First-principles data

[GGA-PBE] HfZrP2Cl2 in Pm, sheet, 2 layers (remark: doubtful): direction-averaged hole mass mh (harmonic mean) = 2.431 m_e
[r²SCAN] AgHgAsS3 in Cc: direction-averaged hole mass mh (harmonic mean) = 1.002 m_e